Simulation summary

Calculations on the ligand transfer F* + AlCl(CH3)2 → CH3* + AlFCl(CH3), which hands CH3 to a top Hf atom (originally bonded to 6 F) on (100)-oriented HfF4 surface (1.52 nm² cell) with r²SCAN+rVV10 yield a new carbon–hafnium bond length in the product of 2.16 Å.